DFT results

Calculations on LiScAgSi2 [I-4m2, #119] with r2SCAN yield a theoretical band gap of 0.0 eV.

Calculations on BaGe2S5 [C2] with r2SCANh yield a theoretical least direct gap of 3.70 eV, a density of 3.61 g/cm³ and an energy above competing phases of 36 meV/atom. When BaGe2S5 (cubic, Fd-3m) is measured, the density is 3.55 g/cm³ (calculated from X-ray cell).